Computed values

| Crystal | Space group | Functional | Formation energy from the elements [eV/atom] | experiment |
|---|---|---|---|---|
| Ca₂NiCoO₆ | P2₁/c, #14 | r2SCAN meta-GGA | -1.9 | - |
| TlV₂NSe₂ | P4/mmm, #123 | r2SCAN meta-GGA | -0.9 | - |
| ThGeOTe2 | R-3m | r2SCAN+rVV10 | -1.6 | - |
| LiBa₂AlSi₂ | P4̄m2, #115 | DFT (PBE) | -0.4 | - |
| Pr₂WN₄ | Fd3̄m, #227 | r2SCAN meta-GGA | -1.0 | - |
| Cs₄SnF₆ | Cm, #8 | rVV10 | -2.7 | - |
| RuOF₂ | C222₁, #20 | r2SCAN meta-GGA | -1.6 | - |
| Sr₂CrOsO₆ | P2₁/m, #11 | r2SCAN+U | -2.4 | - |
| Ti₅V₂Re | I4/mmm, #139 | r2SCAN meta-GGA | -0.1 | - |
| Rb₂Mg₂BiSb | P4mm, #99 | rev-vdW-DF2 | -0.6 | - |
| benitoite-type barium zirconium silicate | - | r2SCAN meta-GGA | -3.3 | - |
| Cs₂Cu₃Se₃ | P4/nmm, #129 | r2SCAN meta-GGA | -0.7 | - |
| uranyl bromide | Pnma, #62 | r2SCAN+rVV10 | -2.4 | UO2Br2 (phase not stated): formation enthalpy -1137.4 kJ/mol, or -2.3577 eV/atom (298.15 K, solution calorimetry) |
| YMgCo₄ | F4̄3m, #216 | DFT (PBE) | -0.1 | - |
| Rb₂CoPdF₆ | C2/m, #12 | r2SCAN+U | -2.4 | - |
| PbSiN₂ | Pna2₁, #33 | r2SCAN meta-GGA | -0.5 | - |
| GdIrBi | Pnma | r2SCAN meta-GGA | -0.7 | - |
| Ti₂Ni₂InSb | P4̄m2, #115 | DFT (PBE) | -0.5 | - |
| K₂LiFe₃Se₄ | P2, #3 | r2SCAN meta-GGA | -0.9 | - |
| NaF₂ | P2₁/m, #11 | r2SCAN+rVV10 | -2.0 | - |
| cesium hexafluorovanadate(V) | R3̄, #148 | r2SCAN+U | -3.0 | - |
| Cs3Bi2Br9 | R32 | r2SCAN+rVV10 | -1.4 | - |
| Ni11Fe4S16 | P3m1 | r2SCAN meta-GGA | -0.5 | - |
| potassium cobalt fluoride | P4/mmm, #123 | DFT (PBE) | -2.2 | - |